Simulation summary

[r2SCAN meta-GGA] Ca4MgNi [F-43m]: net spin moment = 0.0 μB/atom
[r2SCAN meta-GGA] NiIr3Si2 [P-4m2]: compression modulus = 249 GPa
[r2SCAN meta-GGA] tetragonal barium cyanamide [No. 140]: formation energy per atom = -0.9 eV/atom; vs expt.: BaCN2 (phase not stated): formation enthalpy = -63.6 kcal/mol (298 K)
[r2SCAN meta-GGA] NiGe2 [Cmce]: modulus of elasticity in shear = 52 GPa, E = 136 GPa